{"compound": "As4In6NP", "space_group": "Pm, #6", "method": "r2SCAN meta-GGA", "a-axis lattice constant [angstrom]": 5.818, "b [angstrom]": 4.158, "cell length c [angstrom]": 12.63}
{"compound": "Ge3InIr4Sr2", "space_group": "C222, #21", "system": "As-for-Ge substitution (AsGe) (4-fold site), 1-in-9 replacement", "method": "r2SCAN meta-GGA", "a-axis lattice constant [angstrom]": 6.088, "b [angstrom]": 6.092, "cell length c [angstrom]": 10.52, "average nearest-neighbor distance at the 4-coordinate dopant site [angstrom]": 2.614, "change in cell volume per atom [%]": 0.070}